With r²SCAN+rVV10 with HSE06 band edges, we obtain for NaAlF₄(010)/CdP₂(100) a VBO (NaAlF₄ relative to CdP₂) of -5.19 eV and a CBO (NaAlF₄ relative to CdP₂) of 1.99 eV.